NbVIr6 (P-6m2) was studied in DFT (r2SCAN), where its electron occupation of the 4d subshell per niobium atom equals 4.2, its EF-referenced center of mass of the occupied Nb 4d partial DOS equals -3.61 eV, its electron occupation of the 3d subshell per vanadium atom equals 3.8, its EF-referenced center of mass of the occupied V 3d partial DOS equals -2.40 eV, its electron occupation of the 5d subshell per iridium atom equals 7.8 and its EF-referenced center of mass of the occupied Ir 5d partial DOS equals -3.74 eV.